Computed values

[the learned potential PET-MAD, at its own relaxed structure and not DFT's] Ba3MgO4 in Cmc21: MLIP-relaxed volume = 18.55 Å^3/atom, MLIP formation energy (MLIP-relaxed structures) = -2.726 eV/atom, machine-learned force field energy above the hull of competing phases at MLFF-optimised geometries = 114 meV atom⁻¹
[DFT (r2SCAN)] Fe₂GaMn in P4/mmm, tetragonal: volume per atom = 13 Å^3/atom